Simulation summary

Within RPBE, diffusion of carbon atoms along the Σ9 coincidence-site-lattice symmetric tilt boundary (114)[1-10] in fcc copper (remark: the same calculation in r2SCAN missed its lab check) is found to have a diffusion activation energy along [1-10], including any defect formation of 0.65 eV, a diffusion activation energy along [22-1], including any defect formation of 1.23 eV, a change in diffusion activation energy from bulk to boundary (direction of lowest activation energy) of -0.41 eV and an activation enthalpy of s·δ·Dgb relative to volume diffusion, lowest-energy direction of -0.78 eV.